- SnMg$_2$SrSi (I4mm): PET-OMAD-S (machine-learned potential) frequency of the lowest Γ-point optical mode (negative values denote imaginary frequencies) 84.03 cm-1
- RbNaZn2P2 (P-3m1): PBEsol frequency of the lowest Γ-point optical mode (negative values denote imaginary frequencies) 60.60 cm-1
- Zr$_2$HfTi (Cmmm): PBEsol frequency of the lowest Γ-point optical mode (negative values denote imaginary frequencies) 58.36 cm-1, λ$_{ep}$ 1.480, conduction-electron mean free path at room temperature 1.556 nm
- SnBa$_3$S$_4$ (Pmm2), at p = 6 GPa: r2SCAN frequency of the lowest Γ-point optical mode (negative values denote imaginary frequencies) 36.28 cm-1, average electronic part of the relative permittivity 6.678, orientationally averaged refractive index in the long-wavelength limit 2.584
- Pd$_2$Y$_2$Ge (Immm): PBEsol frequency of the lowest Γ-point optical mode (negative values denote imaginary frequencies) 82.42 cm-1, λ$_{ep}$ 0.620, conduction-electron mean free path at room temperature 3.100 nm
- FeTi$_4$ (I4/m), (001) biaxial strain, ε = +1.6%: PBEsol frequency of the lowest Γ-point optical mode (negative values denote imaginary frequencies) 93.03 cm-1
- V$_6$Pb$_2$BaO$_{18}$ (C2), sheared by +3% between the [001] and [010] axes: r2SCAN frequency of the lowest Γ-point optical mode (negative values denote imaginary frequencies) 31.03 cm-1
- In4AlP4Sb (Imm2), +0.75% uniaxial strain along [010]: HSE06 frequency of the lowest Γ-point optical mode (negative values denote imaginary frequencies) 41.90 cm-1
- ZnAu$_2$SiO$_4$ (I$\bar{4}$): SevenNet-l3i5 (machine-learned potential) frequency of the lowest Γ-point optical mode (negative values denote imaginary frequencies) -53.82 cm-1
- hexagonal gallium nitride, sheared by +6.75% between the [1$\bar{1}$00] and [11$\bar{2}$0] axes: LDA frequency of the lowest Γ-point optical mode (negative values denote imaginary frequencies) 133.3 cm-1
- Sn$_2$Co$_2$Si (P$\bar{3}$m1): MACE-MPA-0 (machine-learned potential) frequency of the lowest Γ-point optical mode (negative values denote imaginary frequencies) 89.43 cm-1
- LaGeN$_2$F (Cmcm): r2SCAN frequency of the lowest Γ-point optical mode (negative values denote imaginary frequencies) 58.83 cm-1